Calculations on Ru on Nb's site in B-Nb2O5 in C2/c with r2SCAN meta-GGA yield a distance from the Ru atom to its nearest neighbour, O (charge -2) of 1.94 Å, a displacement of the Ru atom from the lattice site (charge -2) of 0.22 Å, a distance from the Ru atom to its nearest neighbour, O (charge -3) of 1.95 Å and a displacement of the Ru atom from the lattice site (charge -3) of 0.25 Å.